transition-state theory on rev-vdW-DF2//r2SCAN+rVV10 predicts that the reaction Si-H* + SiHCl3 → Si-Cl* + SiH2Cl2 (ligand's swap with surface hydrogen) on H-terminated Si(100)-(2×1) with one H per dimer atom (1.18 nm² surface cell) (remark: not checked against measurements) has a log10 of the rate constant of crossing the barrier in s⁻¹ (from the adsorbed state, 300 °C) of 0.1 and a log10 of the rate constant of crossing the barrier in s⁻¹ (from the adsorbed state, 400 °C) of 2.0.
transition-state theory on ωB97M-V//r2SCAN+rVV10 gives the reaction O-SiPh(OMe)2* + H2O + H2O → O-SiPh(OH)(OMe)* + MeOH + H2O (co-reactant's ligand exchange; following O-H* + SiPh(OMe)3 → O-SiPh(OMe)2* + MeOH; the grafted Si is bonded to one O of the surface) on α-cristobalite SiO₂(101) terminated by 4.9 non-geminal single silanol groups per nm² (surface cell area 1.63 nm²) (remark: r2SCAN+rVV10 missed its lab check on barriers; a higher saddle may lie on the way; the products lie above the transition state) a log10 of the rate constant of crossing the barrier in s⁻¹ (from the adsorbed state, 100 °C) of -5.1, a log10 of the rate constant of crossing the barrier in s⁻¹ (from the adsorbed state, 200 °C) of -1.7, a log10 of the rate constant of crossing the barrier in s⁻¹ (from the adsorbed state, 300 °C) of 0.6 and a log10 of the rate constant of crossing the barrier in s⁻¹ (from the adsorbed state, 400 °C) of 2.2.